B3LYP-D4/C-PCM with 12 explicit outer waters gives [FeF4(H2O)2]2- in aqueous media (spin quintet, in an octahedral ligand field) (remark: a structure keeps a stray imaginary mode) a mean bond length ⟨Fe–F⟩ of 2.089 angstrom, a mean Fe–O(water) bond distance of 2.236 angstrom, a number of solute–outer water hydrogen bonds with the solute as donor of 4 and a no. of H-bonds accepted from outer H₂O of 9.